DFT results

When MoN2W in P3m1 (-3% equibiaxial strain in (10-10)) is calculated with DFT-PBE, the strain energy E_s is 24.77 meV per atom and the mean in-plane stress (negative in compression) is -8.469 GPa.

When GaBN2 in R3m (at 10 GPa) is calculated with DFT-r2SCAN (remark: without LO-TO splitting), the highest optical phonon frequency at Γ is 1109 cm^-1.